{"compound": "all-amorphous HfO2-on-Al2O3 stack", "system": "O vacancy (charge 0; 1.0 Å into the amorphous Al2O3 from the interface; nearest its centre are Al at 1.5 Å, Al at 1.7 Å and Hf at 2.0 Å) in a stack", "method": "PBEsol on HSE06 geometries", "remark": "atoms' shifts narrowly missed their lab check; one small model of the interface", "initial-state Al 2p binding-energy shift caused by the defect (one atom 1.5 Å from the defect's centre) [eV]": -0.22, "initial-state Al 2p binding-energy shift caused by the defect (one atom 1.7 Å from the defect's centre) [eV]": -0.22, "initial-state Hf 4f binding-energy shift caused by the defect (one atom 2.0 Å from the defect's centre) [eV]": -0.16, "initial-state O 1s binding-energy shift caused by the defect (one atom 2.3 Å from the defect's centre, the lower in value of 2 sorts there) [eV]": -0.35, "initial-state O 1s binding-energy shift caused by the defect (one atom 2.3 Å from the defect's centre, the higher in value of 2 sorts there) [eV]": 0.14, "initial-state O 1s binding-energy shift caused by the defect (one atom 2.5 Å from the defect's centre) [eV]": 0.03}
{"compound": "cation-terminated In0.5Ga0.5As(001)/Al2O3 heterostructure", "system": "O vacancy (charge 0; 4.5 Å into the amorphous Al2O3 from the interface; nearest its centre are Al at 1.7 Å, Al at 1.9 Å and Al at 2.0 Å) in a stack", "method": "PBEsol on HSE06 geometries", "remark": "atoms' shifts narrowly missed their lab check; one small model of the interface; the alloy is an ordered stand-in", "initial-state Al 2p binding-energy shift caused by the defect (one atom 1.7 Å from the defect's centre) [eV]": 0.06, "initial-state Al 2p binding-energy shift caused by the defect (one atom 1.9 Å from the defect's centre) [eV]": 0.16, "initial-state Al 2p binding-energy shift caused by the defect (one atom 2.0 Å from the defect's centre) [eV]": 0.23, "initial-state O 1s binding-energy shift caused by the defect (mean over 2 atoms 2.6 Å from the defect's centre) [eV]": 0.10, "initial-state O 1s binding-energy shift caused by the defect (one atom 2.7 Å from the defect's centre, the lower in value of 2 sorts there) [eV]": 0.13, "initial-state O 1s binding-energy shift caused by the defect (one atom 2.7 Å from the defect's centre, the higher in value of 2 sorts there) [eV]": 0.27}
{"compound": "Al2O3-covered GaN(0001)", "system": "interstitial H (charge +1; 3.5 Å into the amorphous Al2O3 from the interface at the N face (000-1) of GaN; nearest its centre are H at 0.0 Å, O at 1.0 Å and O at 1.9 Å) in a stack", "method": "PBEsol on HSE06 geometries", "remark": "atoms' shifts narrowly missed their lab check; one small model of the interface; the glass has partly ordered; includes a wider rearrangement of the stack", "initial-state Al 2p binding-energy shift caused by the defect (one atom 3.2 Å from the defect's centre, the higher in value of 2 sorts there) [eV]": 0.64, "initial-state O 1s binding-energy shift caused by the defect (one atom 3.2 Å from the defect's centre) [eV]": 0.23, "initial-state Al 2p binding-energy shift caused by the defect (one atom 3.3 Å from the defect's centre) [eV]": 0.33, "initial-state O 1s binding-energy shift caused by the defect (one atom 3.4 Å from the defect's centre) [eV]": 0.29}
{"compound": "Al2O3-covered Al0.25Ga0.75N(0001)", "system": "O vacancy (charge +1; spin moment 1 μB; 3.2 Å into the amorphous Al2O3 from the interface at the N face (000-1) of Al0.25Ga0.75N; nearest its centre are Al at 1.9 Å, Al at 2.4 Å and O at 2.4 Å) in a stack", "method": "PBEsol on HSE06 geometries", "remark": "atoms' shifts narrowly missed their lab check; one small model of the interface; the glass has partly ordered", "initial-state Al 2p binding-energy shift caused by the defect (one atom 1.9 Å from the defect's centre) [eV]": 0.55, "initial-state Al 2p binding-energy shift caused by the defect (one atom 2.4 Å from the defect's centre) [eV]": 0.25, "initial-state O 1s binding-energy shift caused by the defect (one atom 2.4 Å from the defect's centre) [eV]": 0.64, "initial-state Al 2p binding-energy shift caused by the defect (one atom 2.5 Å from the defect's centre) [eV]": 0.28, "initial-state O 1s binding-energy shift caused by the defect (one atom 2.6 Å from the defect's centre) [eV]": 0.68, "initial-state O 1s binding-energy shift caused by the defect (one atom 2.7 Å from the defect's centre, the lower in value of 2 sorts there) [eV]": 0.49}